DFT results

Formula; Symmetry; Functional; Result
orthorhombic Ga1 I1 Te1; Pmn2_1, #31; r2SCAN+rVV10 shifted to the HSE06 gap; "refractive index n (λ → ∞) 2.58; optical dielectric constant 6.65; index of refraction at 589 nm 2.85; static electronic birefringence 0.062; optical anisotropy Δn (589 nm) 0.143; direct absorption edge (α = 1 μm⁻¹) 2.59 eV"
triclinic F6 Mn1 V1; P-1, #2; r2SCAN+U shifted to the HSE06 gap; "refractive index n (λ → ∞) 1.75; optical dielectric constant 3.08; index of refraction at 589 nm 2.05; static electronic birefringence 0.077; optical anisotropy Δn (589 nm) 0.281; direct absorption edge (α = 1 μm⁻¹) 2.28 eV"
orthorhombic Be1 K1 O4 P1; Pna2_1, #33; r2SCAN shifted to the HSE06 gap; "refractive index n (λ → ∞) 1.55; optical dielectric constant 2.40; index of refraction at 589 nm 1.56; static electronic birefringence 0.009; optical anisotropy Δn (589 nm) 0.010; Abbe value 91"
C12H11ClN4O2Pd; C2/m; r2SCAN+rVV10 shifted to the HSE06 gap; "refractive index n (λ → ∞) 2.00; optical dielectric constant 4.01; index of refraction at 589 nm 2.17; static electronic birefringence 0.554; optical anisotropy Δn (589 nm) 0.531; direct absorption edge (α = 1 μm⁻¹) 2.39 eV"
rhombohedral Cl6 Cs1 Np1; R-3m, #166; r2SCAN+rVV10 shifted to the HSE06 gap; "refractive index n (λ → ∞) 1.80; optical dielectric constant 3.23; index of refraction at 589 nm 1.86; static electronic birefringence 0.012; optical anisotropy Δn (589 nm) 0.021; Abbe value 15"
trigonal I1 Ir1 O6 Sr1; P312, #149; r2SCAN shifted to the HSE06 gap + SOC; "refractive index n (λ → ∞) 2.31; optical dielectric constant 5.33; index of refraction at 589 nm 2.93; static electronic birefringence 0.542; optical anisotropy Δn (589 nm) 1.313; direct absorption edge (α = 1 μm⁻¹) 2.19 eV"
trigonal Cl1 I2 Rb3; P-3m1, #164; r2SCAN shifted to the HSE06 gap + SOC; "refractive index n (λ → ∞) 1.66; optical dielectric constant 2.77; index of refraction at 589 nm 1.70; static electronic birefringence 0.007; optical anisotropy Δn (589 nm) 0.008; Abbe value 30"
monoclinic F4 Fe3 O2; C2, #5; r2SCAN+U shifted to the HSE06 gap; "refractive index n (λ → ∞) 1.98; optical dielectric constant 3.90; index of refraction at 589 nm 1.98; static electronic birefringence 0.417; optical anisotropy Δn (589 nm) 0.363; direct absorption edge (α = 1 μm⁻¹) 1.34 eV"